Calculated properties

Co2 Mg1 Nb1 (Fm-3m) was studied in HSE, where its calculated band gap equals 0.0 eV. A sheet of Hf2TaSSe5 (Cm) (2 layers) was studied in HSE06+D3(BJ), where its calculated band gap equals 0.0 eV. Within HSE12s, Ni1 Pt1 Ti4 (P4/mmm) is found to have a calculated band gap of 0.0 eV. Within HSE, W substituting for Sc in Sc4Ir7Ge6 (Im-3m) (1 in 8) is found to have an electronic DOS in a window of about ±0.4 eV centered on the Fermi energy of 0.312 states/eV per atom. A neutral V-on-W antisite (14-fold site) in V4W5 (I4/mmm) (27-atom cell, W-rich) was studied in vdW-DF2 (remark: doubtful: it includes the strain energy of another functional's geometry), where its energy of formation equals -0.1 eV. Within r²SCAN, the (001) surface of ScIrGa (Pnma) (7.5 Å film) is found to have an electronic DOS in a window of about ±0.2 eV centered on the Fermi energy of 0.771 states/eV per atom. A neutral N interstitial in Rh3Cu5 (R-3m) (32-atom cell) was studied in vdW-DF-C09, where its electronic DOS in a window of about ±0.4 eV centered on the Fermi energy equals 0.792 states/eV per atom. SrV2O6 (C2/m) was studied in r²SCAN, where its calculated largest energy gap near the Fermi level equals 2.834 eV and its calculated electronic gap between occupied and empty levels equals 2.834 eV. Mo_{Fe} in Fe1 Mn1 (P-6m2) (1/18 substitution) was studied in SevenNet-l3i5 (machine-learned potential), where its ΔE_sub equals 0.2 eV. A two-dimensional (2D) nanosheet of Se1 Ta2 (P4/nmm) (3-layer) was studied in rVV10, where its electronic DOS in a window of about ±0.2 eV centered on the Fermi energy equals 0.734 states/eV per atom. Within r²SCAN, the (1 1 0) Fe1 Rh2 Ti3 surface (P4/mmm) (film thickness 4.1 Å) is found to have a surface formation energy of 2.2 J m-2. Within GGA-PBEsol, Al1 As3 In2 (P6_3mc) is found to have an atomic volume of 26 Å³/atom. Within r²SCAN, the (1 0 0) Br4 K2 Sn1 surface (C2/m) (film thickness 12.4 Å) is found to have a surface formation energy of 0.1 J m-2. Within r²SCAN, As1 Br1 Sr2 (I4_1/amd) is found to have a K0 of 31 GPa. Within r²SCAN, the (0 1 0) Ta1 Ti1 W2 surface (Imm2) (film thickness 4.5 Å) is found to have an electronic DOS in a window of about ±0.2 eV centered on the Fermi energy of 1.275 states/eV per atom. Within GGA-PBEsol, the (10-10) O6 Sn1 Ti2 surface (P-31m) (film thickness 13.0 Å) is found to have an electron affinity of 4.9 eV. La2 Pd5 Pt1 Si1 (Cm) was studied in GGA-PBEsol, where its atomic volume equals 18 Å³/atom. The (11-20) surface of NaAcTe2 (R-3m) (4.7 Å film) was studied in HSE, where its calculated direct gap Eg,dir equals 3.115 eV. Pt2 S1 Sn1 Te5 (Cm) was studied in HSE03, where its electronic DOS in a window of about ±0.4 eV centered on the Fermi energy equals 0.218 states/eV per atom. Within r²SCAN, Re_{Mo} in Hf1 Mo1 Sb1 (I4/mmm) (x_Re = 25%) is found to have an a of 4.367 Å, a lattice constant c of 13.17 Å, an average of the 12 shortest interatomic distances from the doping site of 2.901 Å and a relative change in volume per atom of -0.803 %. The (11-20) surface of YNi2CuGa4 (R-3m) (6.1 Å film) was studied in LDA, where its WF equals 4.5 eV. Ni_{Ta} (site 1 of 2) in 4Hb-TaS2 (P6_3/mmc) (x_Ni = 25%) was studied in rVV10, where its electronic DOS in a window of about ±0.4 eV centered on the Fermi energy equals 0.503 states/eV per atom, its electron spin polarization in an energy window around EF equals -2.44 %, its cell spin magnetic moment equals 0.363 μ_B and its maximum site-projected spin moment equals 0.088 μ_B. Within HSE, Na_{Ca} in Au4 Ca3 Y1 (Im-3m) (1/12 substitution) is found to have a ΔE_sub of 1.0 eV. Within GGA-PBEsol, the (0 1 0) Al5 Co2 Rh2 Ru1 surface (Cm) (film thickness 8.2 Å) is found to have a surface formation energy of 2.5 J m-2. Within vdW-DF3-opt1, Si_{C} in C2 Cr1 Ti1 (P6_3/mmc) (1/16 substitution) (remark: doubtful: it includes the strain energy of another functional's geometry) is found to have a ΔE_sub of 2.8 eV. Within HSE, Cr1 O5 P1 Zn1 (P-1) is found to have an a of 5.370 Å, a length of lattice vector b of 5.371 Å and a lattice constant c of 7.126 Å. N substituting for O in RbAgO2 (C2/c) (1 in 16) was studied in r²SCAN+D4 (remark: doubtful: it includes the strain energy of another functional's geometry), where its ΔE_sub equals 3.6 eV. the (1 1 0) Sn2 Sr1 Te3 surface (Pmc2_1) (film thickness 12.1 Å) was studied in r²SCAN, where its calculated direct gap Eg,dir equals 1.322 eV. Within GGA-PBEsol, the (1 0 0) Cd1 O4 Zn3 surface (I-42m) (film thickness 4.7 Å) is found to have an electron affinity of 5.8 eV. the (0 1 0) Ga1 Ni1 Y1 surface (Pnma) (film thickness 8.5 Å) was studied in optB86b-vdW, where its WF equals 3.9 eV. Within r²SCAN+D3(BJ)-ATM, K_{Ba} in Ba1 Sr1 (P6_3/mmc) (1/18 substitution) is found to have a ΔE_sub of 0.4 eV. Al_{In} (site 3 of 4) in In3 N2 P1 (R3) (1/12 substitution) was studied in r²SCAN, where its a equals 6.439 Å, its lattice constant c equals 18.00 Å, its average of the 4 shortest interatomic distances from the doping site equals 2.002 Å and its relative change in volume per atom equals -3.466 %.